bixbyite In2O3, Pt replacing In (Pt_{In}), charge +1, on the In site with 6 O at 2.18 Å, atom: In with 6 O at 2.12 to 2.22 Å, 3.8 Å from the defect | r²SCAN | Bader charge of In (ground state): 1.93 e | change in the Bader charge of In (from the perfect crystal): 0.00 e